When a P atom (bonded to 3 O and C) of intact adsorbed BuPO3H2 on bare Mo(110) (coverage 0.65 per nm²) is calculated with RPBE ΔSCF on r²SCAN+rVV10 geometries (remark: not checked against measurements), the core-level P 2p3/2 binding-energy shift (relative to P bonded to 3 O and C in gaseous BuPO3H2, after adding the adsorbate-free surface's work function) is -0.33 eV.
We ran RPBE ΔSCF on r²SCAN+rVV10 geometries on a P atom (bonded to 3 F, and to Cu of the surface) of intact adsorbed PF3 on bare Cu(111) (coverage 1.14 per nm²) (remark: not checked against measurements) and found that its XPS chemical shift of P 2p3/2 vs. P bonded to 3 F in PF3(g) (adsorbate-free surface work function added) is -3.14 eV.